DFT results

1. TlTi5S8 in C2/m, biaxial ε∥ = +2.4%, (001) plane: r²SCAN energy relative to the unstrained cell 5.894 meV/atom, mean in-plane stress, positive in tension 2.305 GPa
2. ordered Ba0.5Sr0.5TiO3 in P4/mmm, biaxial ε∥ = +1.2%, (100) plane: PBE energy relative to the unstrained cell 3.310 meV/atom, mean in-plane stress, positive in tension 3.626 GPa
3. Cd2CuO3 in Immm, biaxial ε∥ = +1%, (100) plane: PET-OMAD-S (machine-learned potential) energy relative to the unstrained cell 2.551 meV/atom, mean in-plane stress, positive in tension 3.321 GPa
4. InGa2AlP4 in Pm, +0.5% biaxial strain in the (010) plane: PBE energy relative to the unstrained cell 0.481 meV/atom, mean in-plane stress, positive in tension 0.772 GPa